DFT results

| Crystal | Symmetry | System | Theory | Remark | Result |
|---|---|---|---|---|---|
| monoclinic HfO2 | P21/c | N_O-N_O associate, at O sites with 3 Hf neighbors (average 2.08 Å) and 3 Hf neighbors (average 2.08 Å), spin moment 1 μB in the +1 charge state and 0 μB in the 0 charge state | HSE06 + one-dimensional multiphonon theory | it has rearranged away from the named sites; one charge is never the lowest (negative U); the host also self-traps holes; from an extrapolated curve; depends on where the coupling is taken; such values missed their lab check badly, and real capture can be far faster | direct MPE hole capture cross section at 300 K (initial charge 0) 3.8e-19 cm²; direct MPE hole capture cross section at 150 K (initial charge 0) 4.3e-20 cm²; direct MPE hole capture cross section at 450 K (initial charge 0) 2.2e-18 cm²; direct multiphonon hole capture coefficient at 300 K for the defect in charge state 0 2.5e-12 cm³/s; activation energy of the hole capture cross section near 300 K for charge state 0 0.11 eV |
| BN | F-43m | Ti on B's site, charge 0, spin 1/2, about D2d symmetry, nucleus: N with 4 B at 1.54 to 1.57 Å, 3.99 Å from the atom with the most spin, mean of 8 alike | r2SCAN on HSE06 geometries | in a test radical the isotropic part was over 25% off the all-electron value | ¹⁴N isotropic hyperfine coupling constant 1.21 MHz; ¹⁴N anisotropic hyperfine constant b (A∥ = a + 2b) 0.15 MHz |
| monoclinic ZrO2 | - | Al_Zr-C_O associate, most stable geometry for each charge state | r2SCAN | not checked against measurements | minimum principal component of the elastic dipole tensor, charge state +3, Fermi level at the valence band maximum (positive for expansion) -2.2 eV; intermediate principal value of the force dipole tensor (elastic dipole, positive for dilation of the crystal) in the +3 charge state, EF at the valence band top 6.2 eV; P1 in the +3 charge state for EF = Ev (elastic dipole principal values ordered P1 ≥ P2 ≥ P3, positive for dilatation of the crystal) 10.2 eV |
| an extra Ga atom in amorphous Ni60Nb40 | - | relaxed from the largest voids, mean over sites | r2SCAN | a learned potential made the glass | net Bader charge on Ga in the relaxed resting position -0.20 e; volume of the Bader basin of Ga at its resting site 13.5 Å^3; magnetic moment on Ga at its relaxed site 0 μ_B; distance from Ga to its nearest neighbor at rest 2.30 angstrom |